First-principles data

Within LDA, orthorhombic GaAl2As3 (Imm2) (P = 1.5 GPa) is found to have a calculated Eg of 1.3 eV.

Within PBEsol, B2 NiAl (Pm-3m) (+1.5% biaxial strain in the (001) plane, other dimensions held) is found to have a calculated Eg of 0.0 eV. Measurements on unstrained NiAl (CsCl structure, Pm-3m) find a band gap of 0 eV (metallic, no gap).

Within HSE06, tetragonal zirconium germanate (P-4m2) is found to have a calculated Eg of 2.6 eV.

Within PBEsol, LuScO2Br2 (P4mm) (-1.2% biaxial strain in the (001) plane) is found to have a calculated Eg of 3.5 eV.